{"compound": "B2 ruthenium aluminide", "space_group": "Pm3̄m", "system": "substitutional Nb on the Ru site (Nb_{Ru}), 1 in 16", "method": "HSE06", "density of states within about 0.4 eV of the Fermi energy [states/eV per atom]": 0.392}
{"compound": "Ni6SiSb", "space_group": "P4/mmm", "system": "Bi substituting for Sb, 1 in 4", "method": "GGA-PBEsol", "density of states within about 0.4 eV of the Fermi energy [states/eV per atom]": 0.645}
{"compound": "Zr₅Zn₄Ga", "space_group": "P4/mmm", "system": "(110) slab, 4.4 Å film", "method": "LDA", "electron work function [eV]": 3.89}
{"compound": "Fe₆Ga", "space_group": "R3̄m", "method": "HSE06", "calculated bandgap energy [eV]": 0.00}